r2SCAN predicts that Ir₂Si/4H-SiC(0001) has an energy per unit interface area of 1.10 J/m².
r2SCAN gives S-for-Ge/Si substitution at the Ti₅Si₃(0001)/Si₀.₅Ge₀.₅(111) heterointerface (0.63×10¹⁴ per cm²) (remark: another sort of site lies lower; an idealized interface; this method failed its lab check) a dopant-induced shift of the electron Schottky barrier of -0.01 eV.